Calculated properties

- MgIn2Ga intermetallic (P4/mmm): DFT-r2SCAN intraband plasma frequency 9.07 eV, root-mean-square Fermi velocity 14.1 ×10⁵ m/s, interconnect figure of merit ρλ 8.92 ×10⁻¹⁶ Ω m², lowest Drude plasma frequency 9.04 eV, max. plasma freq. 9.09 eV, ρ × λ (best axis) 8.91 ×10⁻¹⁶ Ω m²
- Sr7Sb3O2 (I4/mmm): r2SCAN+rVV10 intraband plasma frequency 1.93 eV, root-mean-square Fermi velocity 3.74 ×10⁵ m/s, interconnect figure of merit ρλ 52.2 ×10⁻¹⁶ Ω m², lowest Drude plasma frequency 0.99 eV, max. plasma freq. 2.26 eV, ρ × λ (best axis) 39.0 ×10⁻¹⁶ Ω m²
- Pt8Cu3B2 (platinum copper boride) (C2/m): DFT-r2SCAN intraband plasma frequency 4.83 eV, root-mean-square Fermi velocity 5.58 ×10⁵ m/s, interconnect figure of merit ρλ 12.5 ×10⁻¹⁶ Ω m², lowest Drude plasma frequency 4.09 eV, max. plasma freq. 5.27 eV, ρ × λ (best axis) 10.5 ×10⁻¹⁶ Ω m²
- BaY3Ru intermetallic (Pmma): DFT-r2SCAN intraband plasma frequency 1.97 eV, root-mean-square Fermi velocity 2.53 ×10⁵ m/s, interconnect figure of merit ρλ 35.6 ×10⁻¹⁶ Ω m², lowest Drude plasma frequency 1.66 eV, max. plasma freq. 2.20 eV, ρ × λ (best axis) 30.7 ×10⁻¹⁶ Ω m²